Computed values

| formula | symmetry | system | experiment | method | calculated widest gap near the Fermi level [eV] | calculated gap between filled and empty levels [eV] |
|---|---|---|---|---|---|---|
| wurtzite-derived beryllium silicon nitride | - | Cl on the N site (site 1 of 2), with 3.12% chlorine | - | TPSS | 3.104 | 1.770 |
| reidite (zirconium(IV) silicate) | I4₁/a, #88 | - | ZrSiO4 (amorphous): band gap 6.0 eV | HSE12s | 6.438 | 6.438 |
| GaAl5As3Sb3 | P3m1 | Si substituting for As (next to 3 Al and 1 Ga), 1 in 12 | - | r2SCAN meta-GGA | 0.637 | 0.000 |
| MgCdHg2Se4 | I-42m | Ag substituting for Cd, 1 in 4 | - | r2SCAN meta-GGA | 0.569 | 0.000 |
| In2AlP3 | C222 | - | - | r2SCAN meta-GGA | 1.832 | 1.832 |
| LiRhSe2 | P-3m1 | - | - | rVV10 | 0.470 | 0.470 |
| hexagonal KAuCl₂ | P6₃/mmc, #194 | - | - | HSE06 hybrid DFT | 5.001 | 5.001 |
| In2S3 | R-3c | - | In2S3 (β, I41/amd): band gap 2.0 eV (direct) | HSE06 hybrid DFT | 1.469 | 1.469 |